Q: What does r²SCAN give for tetragonal Zr<sub>4</sub>In<sub>2</sub>N (I4<sub>1</sub>/amd)?
A: The modulus of elasticity in shear is 57 GPa and the E-modulus is 148 GPa.

In the lab, Ta3N5 (Cmcm) shows a density of 9.85 g/cm³.
Q: What does PBEsol give for orthorhombic Ta<sub>3</sub>N<sub>5</sub> (Cmcm)?
A: The mass per unit volume is 10.04 g/cm^3 and the E<sub>hull</sub> (compound itself excluded from the hull) is -3 meV/atom.

Task: estimate the G0W0@r2SCAN, before the exciton result for orthorhombic perovskite ScAlO<sub>3</sub>.
Answer: calculated fundamental gap from G0W0 without electron–hole interaction 7.66 eV

Task: estimate the HSE06 result for AuScS2 (R-3m).
Answer: calculated E<sub>g</sub> (direct) 3.11 eV and calculated band gap in the presence of spin-orbit coupling 2.01 eV

Task: estimate the HSE06 result for cubic Tb<sub>3</sub>AsSe<sub>3</sub> (I4<sub>1</sub>32) (remark: 4f levels left out).
Answer: calculated E<sub>g</sub> (direct) 0.98 eV and calculated band gap in the presence of spin-orbit coupling 0.84 eV

Q: What does r²SCAN give for TlTiTe2 (P63/mmc) (remark: the magnetic order is undecided)?
A: The largest atom-resolved magnetic moment is 0.95 Bohr magnetons, the J<sub>s</sub> is 0.10 T, the absolute value of the spin polarization at E<sub>F</sub> is 99 % and the energy by which FM order is favored over the best competing order is 5 meV per magnetic atom.

Task: estimate the r2SCAN+rVV10 result for CsHfReN4 (P-3).
Answer: net magnetization 0.0 Bohr magnetons per atom

Q: What does r²SCAN give for orthorhombic GaWN<sub>3</sub> (Cmme)?
A: The net magnetization is 0.0 Bohr magnetons per atom.

Task: estimate the r2SCAN+rVV10 result for rhombohedral CsYS<sub>2</sub> (R-3m).
Answer: net magnetization 0.0 Bohr magnetons per atom

As measured, Ti2O (P-3m1) has a density of 5 g/cm³ (hexagonal, X-ray density).
Q: What does r²SCAN give for anti-CdI2-type Ti<sub>2</sub>O?
A: The mass per unit volume is 5.11 g/cm^3, the E<sub>coh</sub> per atom is 6.05 eV per atom and the density of states at the Fermi energy is 0.31 per eV per atom.

Task: estimate the RPBE result for a (0 0 1)-oriented surface of triclinic Pt<sub>8</sub>Ge<sub>5</sub>As<sub>3</sub>Se<sub>8</sub> (P1) (remark: on the second side of (001), next to Ge and Pt).
Answer: dissociative chemisorption energy of H<sub>2</sub> with fragments on neighbouring sites at the RPBE level 0.87 eV

Q: What does r2SCAN+rVV10 give for a (0001)-oriented surface of hexagonal K<sub>2</sub>Ag (P6<sub>3</sub>/mmc)?
A: The vacuum work function is 2.5 eV.